Compound & Symmetry & System & Functional & Remark & Result \\
\hline
CaO4W & I41/amd & tantalum on the tungsten site (TaW), 1 out of 6 & HSE06 hybrid DFT & doubtful: two programs disagree under PBEsol & substitutional energy 1.37 eV \\
C2TaZr & R-3m & vanadium on the zirconium site, 1 out of 8 & HSE06 hybrid DFT & - & mean density of states in a window of roughly ±0.4 eV centred on E_F 0.237 states/eV per atom \\
AuCu2NiZn4 & R-3m & neutral zinc vacancy defect (VZn) (next to 3 Au, 4 Cu, 1 Ni and 6 Zn), 32-atom cell, chemical potentials of the pure elements & r2SCAN meta-GGA & - & defect formation energy 1.02 eV \\
NZr3 & R-3c & - & MACE-MPA-0 (machine-learned potential) & - & formation energy -0.94 eV per atom \\